{"formula": "gas-phase reaction [Zr(NHMe)4]2 → 2 Zr(NHMe)4", "xc": "r2SCAN-D4//PBE0-D3(BJ)", "remark": "not checked against measurements", "ΔH_298K of dissociation [kJ mol⁻¹]": 146.4}
{"formula": "gaseous ZnCpCl", "case": "name: chloro(cyclopentadienyl)zinc", "xc": "binary-encounter-Bethe (BEB) theory on Hartree-Fock orbitals with an ωB97M-V threshold", "remark": "not checked against measurements", "total electron impact ionisation cross-section at 70 eV [Å²]": 15.8, "total electron impact ionisation cross-section at 100 eV [Å²]": 15.5, "total electron impact ionisation cross-section at 200 eV [Å²]": 12.6, "total electron impact ionisation cross-section at 500 eV [Å²]": 7.67, "total electron impact ionisation cross-section at 1000 eV [Å²]": 4.77}
{"formula": "amorphous InGaZnO4 (cooled at 270 K/ps)", "case": "O atom (bonded to 1 In, 1 Ga and 2 Zn at 1.86 to 2.22 Å), defect-free, quenched sample 6", "xc": "LAK on r2SCAN geometries", "remark": "such values missed their lab check; a learned potential made the glass", "¹⁷O C_Q [MHz]": 3.79}
{"formula": "low quartz (SiO2)", "case": "complex formed by Zr replacing Si and the H interstitial, charge 0, spin 1/2, about C1 symmetry, nucleus: O with 2 Si at 1.61 to 1.62 Å, 3.36 Å from the atom with the most spin", "xc": "r2SCAN on HSE06 geometries", "remark": "this charge is never the stable one; in a test radical the isotropic part was over 25% off the all-electron value", "isotropic ¹⁷O HFCC [MHz]": -19.3, "b(¹⁷O) in A∥ = a + 2b [MHz]": -1.48}
{"formula": "Si-Si bond cleavage in SiF3-SiH3 (a cluster model of silicon) by OH⁻ in aqueous solution", "case": "explicit solvation by 3 further H2O, 1 mol dm⁻³ etchant, by an associative mechanism", "xc": "ωB97M-V/SMD//B3LYP-D4", "remark": "this method missed its lab check; the change with temperature is unreliable", "Gibbs free energy barrier at 80 °C (largest rise from the reactants or any preceding minimum) [kJ mol⁻¹]": 72.5, "common logarithm of the transition-state theory (TST) rate per bond per second in 1 molar etchant at 80 °C": 2.1}
{"formula": "H-terminated Ge(110) except at the reaction site", "case": "reaction Si3H8(g) → SiH(SiH3)2* + H* (dissociative adsorption) at two bonded surface atoms (bare Ge and bare Ge), slab model with a 1.36 nm² lateral cell", "xc": "HSE06-D3(BJ)//r2SCAN+rVV10 with a ωB97M-V cluster correction", "remark": "r2SCAN+rVV10 missed its lab check on barriers", "activation barrier from the adsorbed state [eV]": 0.89, "ΔE‡ measured from the infinitely separated reactants [eV]": 0.21, "barrier for the reverse reaction [eV]": 2.19, "max(Ej − Ei) over all states i and later states j of the reaction path [eV]": 0.89}
{"formula": "the gas-phase dissociative electron attachment e⁻ + SbCl2(NMe2) → SbCl2 + NMe2⁻", "xc": "B2GP-PLYP-D3(BJ)//ωB97X-D3(BJ)", "remark": "not checked against measurements", "thermochemical reaction threshold ΔE(0 K) [eV]": 1.98}
{"formula": "polar o-HfO2 with 3.12% of the cations replaced by Mg and 1.56% of the O sites left vacant as compensation", "case": "in-plane lattice fixed to the polar phase's (001) plane at +1% biaxial strain, most stable orientation of this phase, one Hf31MgO63 special quasirandom structure", "xc": "HSE06 on r2SCAN+rVV10 geometries", "remark": "not checked against measurements", "calculated energy gap (counting any defect levels) [eV]": 5.4}
{"formula": "a-Si2N2O with NH2, OH and NH surface densities of 1.7, 3.4 and 3.4 nm⁻²", "case": "reaction N-H* + SiH3Cl → N-SiH3* + HCl, 1.18 nm² of surface per supercell", "xc": "ωB97M-V//r2SCAN+rVV10", "remark": "not checked against measurements; its edge-sharing tetrahedra may be unusually reactive; one patch of a glass that a learned potential made; the slab has a lower form", "reaction energy between isolated reactants and isolated products [eV]": 0.34}
{"formula": "electron-induced loss of a singly charged bromine cation from gas-phase NbO2Br leaving neutral NbO2 and 2 free electrons", "xc": "CCSD(T)//ωB97X-D3(BJ)", "remark": "not checked against measurements; some of this molecule's thresholds have a large triples correction", "thermochemical reaction threshold ΔE(0 K) [eV]": 15.72}
{"formula": "aqueous half-reaction [Ru(HO2)2(H2O)4]²⁺ + e⁻ ⇌ [Ru(HO2)2(H2O)4]⁺", "case": "ligand, in any protonation state: peroxide", "xc": "LC-ωPBE-D3(BJ)/SMD//B3LYP-D4 with no outer waters and a literature proton hydration energy", "remark": "the same calculation in ωB97M-V/SMD missed its lab check; the method's mean absolute error on like measurements is 0.44 V", "standard electrode potential vs SHE [V]": 1.41}
{"formula": "Si52N56H16 model of Si-rich a-SiN:H with 13% hydrogen content", "case": "reaction Si-N + H2 → Si-H + H-N of one molecule with one Si-N bond, scission of a representative 1.71 Å bond, with 4 N around the attacked silicon and 3 Si around the leaving nitrogen, whose other bonds lie 105° and 117° from it", "xc": "rev-vdW-DF2 on r2SCAN+rVV10 geometries", "remark": "not checked against measurements; the glass is a bond-switching model", "E(pre-reaction complex) − E(empty glass) − E(free molecule) [eV]": -0.07}